Simulation summary

- gas-phase ion-pair formation e⁻ + Cu(MeCp)2 → Cu(MeCp)⁺ + MeCp⁻ + e⁻: PBE0-D3(BJ)//ωB97X-D3(BJ) (remark: not checked against measurements) thermodynamic energy threshold E_thr at 0 K 7.78 eV
- amorphous In-Ga-Zn oxide (In:Ga:Zn = 1:2:1), O atom (bonded to 3 Ga and 1 Zn; 2.91 Å from the defect) at an O vacancy with one H 3.9 Å away (charge -1; as H on metal; the missing O was bonded to 1 In and 2 Ga; the metals nearest to the vacant site are In at 1.4 Å, Ga at 1.7 Å, Zn at 2.2 Å, Ga at 2.8 Å and Zn at 3.6 Å): DFT-r2SCAN (remark: not checked against measurements; a learned potential made the glass; metals trap two of the electrons, and in HSE06 such forms are almost never as stable as charge +1; without the cell's charged background, about 0.2 eV higher per unit of positive charge; with the core hole its sign may differ) initial-state O 1s core-level binding energy shift relative to the O average in the defect-free film 0.20 eV, O 1s binding energy shift in the initial-state approximation, relative to the same atom without the defect 0.02 eV
- 3C-CSi, Ag-for-Si substitution (Ag_Si), 3C polytype, charge -1, spin 1, about C3v symmetry, nucleus: C with 3 Si at 1.81 Å and 1 Ag at 2.12 Å, 3.52 Å from the atom with the most spin: r2SCAN on HSE06 geometries (remark: in a test radical the isotropic part was over 25% off the all-electron value) ¹³C Fermi contact term a -1.17 MHz, dipolar ¹³C hyperfine coupling constant T (A∥ = a_iso + 2T) -0.86 MHz
- antiferrodistortive O₃SrTi, Pt-for-Ti substitution (Pt_Ti), q = 0: DFT-r2SCAN (remark: such values missed their lab check, which had only other elements) ΔEB(Sr 3d) relative to the perfect crystal (initial state, mean of 8 atoms 3.4 Å from the defect centre) 0.08 eV, Ti 2p binding energy shift relative to defect-free bulk in the initial-state approximation (single atom 3.9 Å from the defect centre) 0.03 eV
- the reaction H2O2* → 2 OH* on Ir(111) precovered with 1.9 (MeCp) per nm², 1.61 nm² cell: RPBE//rev-vdW-DF2 (remark: no saddle was found on the path; the clean surface's cell may differ in width) highest energy along the proposed pathway minus the clean-surface value, both relative to the gas phase -0.05 eV
- fluorinated bixbyite In₂O₃(111) with 3.4 F/nm², ligand transfer F* + SiHCl(CH3)2 → H* + SiFCl(CH3)2, which hands H to a top In atom (originally bonded to 3 O and 3 F), surface unit cell of 1.78 nm²: transition-state theory on r2SCAN+rVV10 (remark: this method missed its lab check on barriers; the reagent may bind far more strongly at the surface's O) log10 of the rate coefficient in s⁻¹ for crossing the activation barrier from the adsorbed state, 150 °C 1.6, log10 of the rate coefficient in s⁻¹ for crossing the activation barrier from the adsorbed state, 250 °C 3.7, log10 of the rate coefficient in s⁻¹ for crossing the activation barrier from the adsorbed state, 350 °C 5.1
- Ru substituting for Si at the Σ5 (310)[001] symmetric tilt grain boundary in fluorite NiSi2, substituting on the most open Si site, one solute atom per 0.92 nm²: DFT-r2SCAN (remark: not checked against measurements) energy of the segregated solute minus that of the solute on a substitutional site in bulk NiSi₂ -0.44 eV
- clean NiSi(010) (Pnma setting, b the shortest axis), surface Ni atom (bonded to 6 Si, and to W of the adsorbate; 1.3 Å below the adsorbate-free surface's top heavy atom) beside intact adsorbed WCl5, adsorbed at a surface density of 0.89 × 10¹⁴ per cm²: r2SCAN+rVV10 (remark: the thin slab distorts; the surface is metastable, as it has a lower form; at best metastable, as a reacted form is lower) min. Ni-Si bond distance 2.30 Å, longest Ni-Si bond distance 2.53 Å, interatomic distance of the Ni-W bond (substrate to adsorbate) 3.20 Å
- amorphous phase of Si₄O₅N₂, reaction Si-N + HCl → Si-Cl + H-N of one molecule with one Si-N bond, for a single 1.75 Å bond selected for its low transition-state energy, attacked Si coordinated by 2 O and 2 N, leaving N by 3 Si at 115° and 129° to that bond: transition-state theory on r2SCAN+rVV10 (remark: not checked against measurements; a learned potential made the glass; rough, as the saddle's unstable mode wasn't resolved; the attacked bond doesn't fully break; no tunnelling or back reaction) common logarithm of the preexponential factor A in s⁻¹ (T = 25 °C, zero-point contribution included) 12.0, log10 of the first-order rate constant in s⁻¹ at 400 °C for a molecule adjacent to the bond 7.9, log10 of the number of reactions per bond per second at 400 °C when equilibrated with the gas at 1 bar 4.4, common logarithm of the preexponential factor A in s⁻¹ (T = 400 °C, zero-point contribution included) 11.8, log10 of the first-order rate constant in s⁻¹ at 900 °C for a molecule adjacent to the bond 9.5, log10 of the number of reactions per bond per second at 900 °C when equilibrated with the gas at 1 bar 4.8
- the aqueous cleavage of the Ge-Ge bond of GeH(OH)2-GeH3 (a cluster model of germanium) by HF with H3O⁺, 3 further explicit waters, etchant at 1 mol/L, its parts already together, associative path: ωB97M-V/SMD//B3LYP-D4 (remark: this method missed its lab check; ωB97M-V's barriers for Ge and SiGe are far above those from measured etch rates) effective activation Gibbs energy at 25 °C (maximum rise above the lowest preceding minimum, reactants and off-path minima included) 158.7 kJ mol⁻¹, decadic logarithm of the Eyring–Polanyi rate per bond in s⁻¹ at 25 °C with the pre-formed etchant complex at 1 mol dm⁻³ -15.0
- polar dissociation of an isolated NbF₅(PH₃) molecule to NbF₄(PH₃)⁺ and F⁻ by electron impact: CCSD(T)//ωB97X-D3(BJ) (remark: not checked against measurements) thermodynamic energy threshold E_thr at 0 K 9.33 eV
- gaseous FeI2(CO)4, name: tetracarbonyldiiodoiron: G0W0@ωB97X-D3(BJ)//ωB97X-D3(BJ) (remark: not checked against measurements) binding energy of occupied level 1, counted from the highest, with levels of like energy grouped 8.8 eV, binding energy of occupied level 2, counted from the highest, with levels of like energy grouped 9.3 eV, binding energy of occupied level 3, counted from the highest, with levels of like energy grouped 10.2 eV, binding energy of occupied level 4, counted from the highest, with levels of like energy grouped 10.6 eV, binding energy of occupied level 5, counted from the highest, with levels of like energy grouped 10.8 eV, binding energy of occupied level 6, counted from the highest, with levels of like energy grouped 15.7 eV
- β-Si₃N₄(0001) terminated with 6.0 NH₂ and 6.0 NH groups per nm², reaction N-H* + AlH3(NEtMe2) → N-AlH2(NEtMe2)* + H2 (first ligand exchange), 1.50 nm² surface cell: r2SCAN+rVV10 (remark: charges from the smooth valence density) Bader partial charge q of the Al reaction center in the transition state 2.29 e
- the reaction CH2CHCH(CH2)O* → CH2CCH(CH2)O* + H* on Rh(100): harmonic transition-state theory on rev-vdW-DF2 (remark: this method missed its lab check on barriers) log10 kf(200 °C) in s⁻¹ 6.5, log10 kf(300 °C) in s⁻¹ 7.7, log10 kf(400 °C) in s⁻¹ 8.6, log10 of the reverse rate constant in s⁻¹ at 300 °C, per site at unit coverages 7.6
- hydroxyl-covered anatase TiO₂(001) with a terminal OH density of 4.7 × 10¹⁴ cm⁻², surface O atom (bonded to H and Ti, and to B of the adsorbate; donating an H bond to O; 0.1 Å below the adsorbate-free surface's top heavy atom) beside intact adsorbed BF3, adsorbed at a surface density of 0.78 × 10¹⁴ per cm²: HSE06 ΔSCF on r2SCAN+rVV10 geometries (remark: its lab check passed, but had no case like this; the real surface's full reconstruction is left out) O 1s BE (vs. E_vac of the adsorbate-free surface, one-point calibration to experiment) 537.49 eV, ΔBE(O 1s) vs. the substrate peak 1.74 eV
- beta-Ga₂O₃, defect pair of H in an interstitial position and a Li-for-Ga substitution (Hᵢ–Li_Ga), charge +1, spin 1, on the Ga site with 4 O at a mean 1.84 Å, about Cs symmetry, nucleus: O with 1 Li at 1.88 Å and 2 Ga at 1.89 to 2.00 Å, with the most spin, mean of 2 alike: DD-PBE0 on HSE06 geometries Fermi contact hyperfine coupling a_iso of ¹⁷O -31.9 MHz, ¹⁷O dipolar hyperfine coupling T (A∥ = a_iso + 2T) -62.2 MHz, ¹⁷O nuclear quadrupole coupling e²Qq/h -12.2 MHz, atomic spin population (Voronoi partitioning) 0.810 electrons
- amorphous InGaZnO4 with 6.9 OH per nm², band of the torsion of OH bonded to Ga (one mode per cell) at the reacting site before the step O-H* + Si2Cl6 → O-Si(SiCl3)Cl2* + HCl (SiCl3 = trichlorosilyl), 1.2 nm² cell: rev-vdW-DF2 (remark: not checked against measurements; one small patch, and a learned potential made the glass) absolute IR intensity A per cell (E-field perpendicular to the surface) 15 km/mol
- an extra Zr atom in amorphous WSi2, relaxed from the largest voids, mean over sites: PBEsol on r2SCAN geometries (remark: not checked against measurements; a learned potential made the glass; the glass settled further at some sites) solution energy with bulk zirconium as the reference state -1.24 eV
- vapor-phase conversion of SiF₄ and SiCl(CH₃)₃ into SiClF₃ and SiF(CH₃)₃ by exchange of ligands: ωB97X-D3(BJ) activation entropy ΔS‡ at 298 K and 1 bar for the singlet pathway from isolated reactants -159.8 J/(mol K), vibrational zero-point component of Δ‡H on the singlet PES referenced to the separated reactants 2.6 kJ mol⁻¹
- amorphous SiO₂ slab bearing 4.1 OH per square nanometer of surface, band of the Ru-C stretch of CH bonded to two C and Ru (the higher in wavenumber of 2 such; 2 modes per cell) at the reacting site before the step O-H* + O-Ru(EtCp)* → (O)2Ru* + EtCpH (earlier: Ru(EtCp)(dmpd) binds at O-H and loses dmpd as Hdmpd; dmpd = 2,4-dimethylpentadienyl), 1.5 nm² supercell: rev-vdW-DF2 (remark: not checked against measurements; one small patch, and a learned potential made the glass; less sure, as it couples to atoms that were held) absolute IR intensity A per cell (E-field perpendicular to the surface) 3.1 km/mol
- ZB AsGa, defect pair of a vacancy on the Ga sublattice and a C-for-As substitution (V_Ga–C_As), total spin moment of 0 μB in the 0 charge state and 1 μB in the -1 charge state, with a metastable structure in the -1 charge state: DD-r2SCAN (remark: the same atoms are lower as another defect; the pair isn't bound at some charges; other motions may carry the capture; such barriers missed their lab check, and real ones can be far lower) activation barrier for capture of a hole at charge -1, Marcus model 0.23 eV
- tetragonal SiTa₂ (space group I4/mcm), unsupported 0.78-nm-thick nanosheet with (101) faces, made, 12-atomic-layer slab, Ta-terminated on both sides, unrelaxed spacing of 0.34 Å to the subsurface Si layer: PBEsol on rescaled r2SCAN geometries (remark: this method missed its lab check on elements' work functions) electron work function 4.13 eV
- gallium zinc oxide (amorphous, 1 Ga per 2 Zn), O atom (bonded to 4 Zn; 3.01 Å from the defect) at an O vacancy (charge +2; the missing O was bonded to 1 Ga and 3 Zn; nearest metals Zn at 2.1 Å, Ga at 2.3 Å, Zn at 2.5 Å, Zn at 2.7 Å and Zn at 2.9 Å): DFT-r2SCAN (remark: not checked against measurements; a learned potential made the glass; includes a lasting rearrangement of the glass; without the cell's charged background, about 0.2 eV higher per unit of positive charge; with the core hole its sign may differ) initial-state O 1s core-level binding energy shift relative to the O average in the defect-free film 0.28 eV, O 1s binding energy shift in the initial-state approximation, relative to the same atom without the defect 0.26 eV
- the gas-phase oxidative addition RhCl(CO) + HBr → RhHBrCl(CO): transition-state theory with Eckart tunneling on ωB97M-V//ωB97X-D3(BJ) (remark: this method missed its lab check on rates; needs a change of spin, so may be far slower; may be far slower at low pressure; a path in another spin may be far faster) log10 reaction probability per collision (100 °C, triplet channel, high-pressure limit) -5.6, log10 reaction probability per collision (200 °C, triplet channel, high-pressure limit) -4.9, log10 reaction probability per collision (300 °C, triplet channel, high-pressure limit) -4.4, log10 reaction probability per collision (400 °C, triplet channel, high-pressure limit) -4.1
- ferroelectric orthorhombic HfO₂, Ta-for-Hf substitution (Ta_Hf), charge -2, spin 1/2, about C1 symmetry, nucleus: O with 3 Hf at 2.05 to 2.49 Å and 1 Ta at 2.10 Å, 2.1 Å from the atom with the most spin: PBEsol on HSE06 geometries (remark: this charge is never the stable one; the electron may be partly the host's own) Fermi contact hyperfine coupling a_iso of ¹⁷O 0.63 MHz, ¹⁷O dipolar hyperfine coupling T (A∥ = a_iso + 2T) -4.64 MHz, ¹⁷O nuclear quadrupole coupling e²Qq/h -1.34 MHz, atomic spin population (Voronoi partitioning) 0.054 electrons
- breaking of the Ge-O bond in a cluster model of GeO₂, Ge(OH)₃-OGe(OH)₃, on reaction with HF in the aqueous phase, no extra explicit waters, [etchant] = 1 mol/L, alternative (non-lowest) associative route: LC-ωPBE-D3(BJ)/SMD//B3LYP-D4 (remark: this method missed its lab check) activation free energy at 25 °C (largest rise from the reactants or any earlier minimum) 79.0 kJ mol⁻¹
- hydrolysis of the Si-H bond of SiH₂(GeH₃)-H (a cluster model of SiGe) by water assisted by H₃PO₄ in aqueous solution, explicit solvation by 3 extra waters, 1 molar etchant, direct channel, not via an adduct: r2SCAN-D4/SMD//B3LYP-D4 (remark: this method missed its lab check; the change with temperature is unreliable) common logarithm of the transition-state theory (TST) rate per bond per second in 1 molar etchant at 80 °C -6.3, common logarithm of the transition-state theory (TST) rate per bond per second in 1 molar etchant at 160 °C -4.5
- dissociation of adsorbed CH₂CH into adsorbed CH₂C and H on the Hf/N-terminated HfN(100) surface: optB88-vdW//rev-vdW-DF2 (remark: not checked against measurements) reaction energy at infinite separation of the adsorbed species 0.59 eV
- zincite (OZn), As-for-O substitution (As_O), total spin moment of 0 μB in the +5 charge state and 1 μB in the +4 charge state, with a metastable structure in the +5 charge state: HISS (remark: it has rearranged away from the named sites; one charge is never the lowest (negative U); the same atoms are lower as another defect; an unsure charge correction; this method missed its lab check) transition level ε(+5/+4) measured from the VBM 1.62 eV, transition level ε(+5/+4) measured down from the CBM 1.84 eV
- reactant complex (RC) for the ligand-exchange reaction MoI₄ + SiH₃N(CH₃)₂ → Mo(N(CH₃)₂)I3 + SiH₃I in the gas phase, spin triplet: ωB97M-V//ωB97X-D3(BJ) (remark: not checked against measurements) H − H(separated reactants) at 298 K -59.9 kJ mol⁻¹
- zinc-blende BN, Mg-for-B substitution (Mg_B), total magnetic moment 1 μB for q = 0 and 0 μB for q = -1: HISS (remark: such values missed their lab check) effective phonon energy at charge 0, 0/-1 configuration coordinate 107 meV, Franck–Condon energy EFC in final charge state -1, from the ground-state geometry of initial charge state 0 0.67 eV, Huang–Rhys factor on the q = -1 potential energy surface, starting from the q = 0 structure 5.3, effective phonon energy at charge -1, 0/-1 configuration coordinate 118 meV, photoluminescence linewidth at 0 K for recombination of a conduction-band electron with the defect in charge state 0 0.70 eV
- (111) face of bare nickel, ordered monolayer of the amine C8H19N (R-NH2 → RNH2*, R = octyl), 5.5 molecules per square nanometre, with 2 in the computational cell: rev-vdW-DF2 (remark: this kind of calculation missed its lab check; such tilts were far too large; not every molecule is bonded to the surface) mean polar angle of the tail axes w.r.t. the surface normal 23 deg